Computed values

ZnKCsSiTe₄ (I222) / PET-OMat-S+D3(BJ) (machine-learned potential) / isotropic shear modulus μ (Hill approximation): 11.11 GPa / E_Hill: 28.45 GPa / highest Γ-point phonon frequency of the simulation cell: 353.0 cm⁻¹ / enthalpy of mixing ΔH_mix from the I-42m end members Cs₂ZnSiTe₄ and K₂ZnSiTe₄: 11.43 meV atom⁻¹ / Poisson's ratio (Voigt–Reuss–Hill average): 0.280 / aggregate compressional wave velocity VP: 2.745 km/s
Ti₂HfSiC₄ (P3m1) / PBEsol / isotropic shear modulus μ (Hill approximation): 56.39 GPa / E_Hill: 152.5 GPa / elastic constant C11: 273.5 GPa / elastic constant C12: 133.7 GPa / elastic constant C13: 134.2 GPa
PbCdSn₂Se₄ (lead cadmium tin selenide) (C2/m) / PET-OMat-S (machine-learned potential) / isotropic shear modulus μ (Hill approximation): 18.80 GPa / E_Hill: 49.68 GPa / Poisson's ratio (Voigt–Reuss–Hill average): 0.321 / aggregate compressional wave velocity VP: 3.290 km/s / transverse acoustic velocity vT in polycrystalline form: 1.688 km/s / elastic-constant Debye temperature TD: 186.6 K
NaAuSnSe₂ (sodium gold tin selenide) (P2/c) / PBEsol / isotropic shear modulus μ (Hill approximation): 10.99 GPa / E_Hill: 28.99 GPa / Poisson's ratio (Voigt–Reuss–Hill average): 0.319 / aggregate compressional wave velocity VP: 2.566 km/s / transverse acoustic velocity vT in polycrystalline form: 1.323 km/s
Ta-Rh-Zn compound TaRh₂Zn (I4/mmm) / PET-OMAD-S (machine-learned potential) / isotropic shear modulus μ (Hill approximation): 89.11 GPa / E_Hill: 236.3 GPa / elastic constant C11: 301.6 GPa / elastic constant C12: 169.7 GPa / elastic constant C13: 198.0 GPa / elastic constant C33: 308.2 GPa
KCdSbBr3Cl3 (P1) / PET-OMAD-S (machine-learned potential) / isotropic shear modulus μ (Hill approximation): 4.67 GPa / E_Hill: 12.51 GPa / highest Γ-point phonon frequency of the simulation cell: 221.7 cm⁻¹ / enthalpy of mixing ΔH_mix from the P312 end members KCdSbCl₆ and KCdSbBr₆: -0.372 meV atom⁻¹ / Poisson's ratio (Voigt–Reuss–Hill average): 0.339 / aggregate compressional wave velocity VP: 2.333 km/s
Co-Ni-Ag-Cu compound CoNiAgCu (Pmm2) / PET-OMat-S (machine-learned potential) / isotropic shear modulus μ (Hill approximation): 49.22 GPa / E_Hill: 132.4 GPa / Poisson's ratio (Voigt–Reuss–Hill average): 0.345 / aggregate compressional wave velocity VP: 4.728 km/s / transverse acoustic velocity vT in polycrystalline form: 2.297 km/s / elastic-constant Debye temperature TD: 328.0 K
Li₆H₅F (C2/m) / LDA / isotropic shear modulus μ (Hill approximation): 47.09 GPa / E_Hill: 105.5 GPa / highest Γ-point phonon frequency of the simulation cell: 1053 cm⁻¹ / enthalpy of mixing ΔH_mix from the Fm-3m end members LiF and LiH: 13.07 meV atom⁻¹ / Poisson's ratio (Voigt–Reuss–Hill average): 0.121 / aggregate compressional wave velocity VP: 9.636 km/s
Y-Zr-Zn compound YZrZn₆ (P-6m2) / MACE-MPA-0 (machine-learned potential) / isotropic shear modulus μ (Hill approximation): 30.66 GPa / E_Hill: 80.96 GPa / elastic constant C11: 101.2 GPa / elastic constant C12: 63.28 GPa / elastic constant C13: 49.97 GPa / elastic constant C33: 152.2 GPa
Ni3PtAl4 (Pmmm) / PET-OMat-S (machine-learned potential) / isotropic shear modulus μ (Hill approximation): 57.80 GPa / E_Hill: 155.1 GPa / Poisson's ratio (Voigt–Reuss–Hill average): 0.342 / aggregate compressional wave velocity VP: 5.564 km/s / transverse acoustic velocity vT in polycrystalline form: 2.727 km/s / elastic-constant Debye temperature TD: 389.9 K
Zn₅Be₂S₄Se₃ (R3m) / PET-OMAD-S (machine-learned potential) / isotropic shear modulus μ (Hill approximation): 34.70 GPa / E_Hill: 89.95 GPa / elastic constant C11: 119.9 GPa / elastic constant C12: 53.20 GPa / elastic constant C13: 41.61 GPa / elastic constant C33: 150.8 GPa
NiCuAs₂ (nickel copper arsenide) (P-3m1) / PET-OMat-S (machine-learned potential) / isotropic shear modulus μ (Hill approximation): 35.25 GPa / E_Hill: 95.57 GPa / elastic constant C11: 157.6 GPa / elastic constant C12: 94.45 GPa / elastic constant C13: 74.27 GPa / elastic constant C33: 191.3 GPa
Cu3ZnO4 (P-43m) / MACE-MPA-0 (machine-learned potential) / isotropic shear modulus μ (Hill approximation): 12.64 GPa / E_Hill: 36.69 GPa / elastic constant C11: 128.2 GPa / elastic constant C12: 124.9 GPa / elastic constant C44: 34.47 GPa / highest Γ-point phonon frequency of the simulation cell: 428.2 cm⁻¹
potassium tantalum oxide (Cmmm) / PBEsol / isotropic shear modulus μ (Hill approximation): 63.78 GPa / E_Hill: 166.4 GPa / total-energy difference E − E_Pm-3m: 40.78 meV atom⁻¹ / Poisson's ratio (Voigt–Reuss–Hill average): 0.304 / aggregate compressional wave velocity VP: 5.833 km/s [observed: KTaO3 (Pm-3m): shear modulus 124 GPa, Young's modulus 316 GPa, Poisson's ratio 0.27]
AgLaSeTe (R-3m) / SevenNet-l3i5 (machine-learned potential) / isotropic shear modulus μ (Hill approximation): 7.22 GPa / E_Hill: 20.55 GPa / elastic constant C11: 61.28 GPa / elastic constant C12: 42.28 GPa / elastic constant C13: 36.02 GPa / elastic constant C33: 54.91 GPa
MgZnLa₄N₄ (magnesium zinc lanthanum nitride) (Cmmm) / PET-OMAD-S (machine-learned potential) / isotropic shear modulus μ (Hill approximation): 34.78 GPa / E_Hill: 93.37 GPa / highest Γ-point phonon frequency of the simulation cell: 448.1 cm⁻¹ / Poisson's ratio (Voigt–Reuss–Hill average): 0.342 / aggregate compressional wave velocity VP: 4.794 km/s / transverse acoustic velocity vT in polycrystalline form: 2.347 km/s
W₂NbSi₆ (tungsten niobium silicide) (Fmmm) / PET-OMAD-S (machine-learned potential) / isotropic shear modulus μ (Hill approximation): 148.0 GPa / E_Hill: 354.6 GPa / Poisson's ratio (Voigt–Reuss–Hill average): 0.198 / aggregate compressional wave velocity VP: 6.811 km/s / transverse acoustic velocity vT in polycrystalline form: 4.181 km/s / elastic-constant Debye temperature TD: 574.0 K
ordered ZrAl₀.₅In₀.₅ (Pmmm) / PET-OMAD-S (machine-learned potential) / isotropic shear modulus μ (Hill approximation): 52.59 GPa / E_Hill: 134.4 GPa / Poisson's ratio (Voigt–Reuss–Hill average): 0.278 / aggregate compressional wave velocity VP: 5.036 km/s / transverse acoustic velocity vT in polycrystalline form: 2.794 km/s / elastic-constant Debye temperature TD: 341.4 K
Cd3Zn2STe4 (Cm) / PET-MAD-S 1.6 (machine-learned potential) / isotropic shear modulus μ (Hill approximation): 17.43 GPa / E_Hill: 46.23 GPa / Poisson's ratio (Voigt–Reuss–Hill average): 0.326 / aggregate compressional wave velocity VP: 3.491 km/s / transverse acoustic velocity vT in polycrystalline form: 1.773 km/s / elastic-constant Debye temperature TD: 189.8 K
rock-salt CaSe (Fm-3m) / LDA / isotropic shear modulus μ (Hill approximation): 37.58 GPa / E_Hill: 92.50 GPa / elastic constant C11: 132.7 GPa / elastic constant C12: 19.49 GPa / elastic constant C44: 28.41 GPa / highest Γ-point phonon frequency of the simulation cell: 210.2 cm⁻¹
Al₂Ga₃P₄Sb (R3m) / PBEsol / isotropic shear modulus μ (Hill approximation): 41.12 GPa / E_Hill: 104.3 GPa / elastic constant C11: 133.8 GPa / elastic constant C12: 47.71 GPa / elastic constant C13: 39.53 GPa / elastic constant C33: 152.6 GPa
Pt4Al3Sn5 (P-43m) / PET-OMAD-S (machine-learned potential) / isotropic shear modulus μ (Hill approximation): 25.74 GPa / E_Hill: 71.68 GPa / highest Γ-point phonon frequency of the simulation cell: 251.0 cm⁻¹ / enthalpy of mixing ΔH_mix from the Fm-3m end members PtSn₂ and PtAl₂: 11.46 meV atom⁻¹ / Poisson's ratio (Voigt–Reuss–Hill average): 0.392 / aggregate compressional wave velocity VP: 3.810 km/s
TiZr₂Si₂ (titanium zirconium silicide) (P4/mbm) / PET-MAD-S 1.6 (machine-learned potential) / isotropic shear modulus μ (Hill approximation): 88.10 GPa / E_Hill: 212.8 GPa / elastic constant C11: 236.7 GPa / elastic constant C12: 60.83 GPa / elastic constant C13: 76.21 GPa / elastic constant C33: 192.8 GPa
strontium hexafluorozirconate (Fm-3m) / PBEsol / isotropic shear modulus μ (Hill approximation): 18.95 GPa / E_Hill: 50.56 GPa / Poisson's ratio (Voigt–Reuss–Hill average): 0.335
In5NSb4 (I-4) / SevenNet-0 (machine-learned potential) / isotropic shear modulus μ (Hill approximation): 12.88 GPa / E_Hill: 35.27 GPa / elastic constant C11: 59.20 GPa / elastic constant C12: 35.63 GPa / elastic constant C13: 38.67 GPa / elastic constant C33: 59.76 GPa
BaAlInSe2Te2 (Ama2) / PET-MAD-S 1.6 (machine-learned potential) / isotropic shear modulus μ (Hill approximation): 12.77 GPa / E_Hill: 32.57 GPa / highest Γ-point phonon frequency of the simulation cell: 353.5 cm⁻¹ / enthalpy of mixing ΔH_mix from the Cccm end members BaAl₂Se₂Te₂ and BaIn₂Se₂Te₂: 4.396 meV atom⁻¹ / Poisson's ratio (Voigt–Reuss–Hill average): 0.276 / aggregate compressional wave velocity VP: 2.934 km/s
In₃SbP₃As (Amm2) / HSE06 / isotropic shear modulus μ (Hill approximation): 27.75 GPa / E_Hill: 69.93 GPa / Poisson's ratio (Voigt–Reuss–Hill average): 0.260 / aggregate compressional wave velocity VP: 4.091 km/s / transverse acoustic velocity vT in polycrystalline form: 2.329 km/s / elastic-constant Debye temperature TD: 261.1 K
Zn₂Pb₂Se₃Te (Cm) / PET-OMAD-S (machine-learned potential) / isotropic shear modulus μ (Hill approximation): 13.81 GPa / E_Hill: 36.94 GPa / Poisson's ratio (Voigt–Reuss–Hill average): 0.337 / aggregate compressional wave velocity VP: 2.892 km/s / transverse acoustic velocity vT in polycrystalline form: 1.433 km/s / elastic-constant Debye temperature TD: 157.6 K
CdMg3SeTe3 (Amm2) / PET-OMat-S+D3(BJ) (machine-learned potential) / isotropic shear modulus μ (Hill approximation): 11.00 GPa / E_Hill: 30.18 GPa / Poisson's ratio (Voigt–Reuss–Hill average): 0.372 / aggregate compressional wave velocity VP: 3.566 km/s / transverse acoustic velocity vT in polycrystalline form: 1.610 km/s / elastic-constant Debye temperature TD: 170.9 K
Mo2Pd5Ir (Amm2) / PET-OMAD-S (machine-learned potential) / isotropic shear modulus μ (Hill approximation): 90.46 GPa / E_Hill: 241.6 GPa / highest Γ-point phonon frequency of the simulation cell: 228.8 cm⁻¹ / enthalpy of mixing ΔH_mix from the P63/mmc end members MoIr₃ and MoPd₃: 13.92 meV atom⁻¹ / Poisson's ratio (Voigt–Reuss–Hill average): 0.335 / aggregate compressional wave velocity VP: 5.275 km/s
Ta-Fe-Co-Pt compound Ta₂FeCoPt₄ (Cmmm) / PET-OMat-S (machine-learned potential) / isotropic shear modulus μ (Hill approximation): 112.4 GPa / E_Hill: 287.5 GPa / Poisson's ratio (Voigt–Reuss–Hill average): 0.278 / aggregate compressional wave velocity VP: 4.564 km/s / transverse acoustic velocity vT in polycrystalline form: 2.529 km/s / elastic-constant Debye temperature TD: 341.3 K
ZnBaGeSi₂ (I-4m2) / PET-MAD-S 1.6 (machine-learned potential) / isotropic shear modulus μ (Hill approximation): 27.34 GPa / E_Hill: 71.55 GPa / elastic constant C11: 90.74 GPa / elastic constant C12: 53.46 GPa / elastic constant C13: 44.42 GPa / elastic constant C33: 94.94 GPa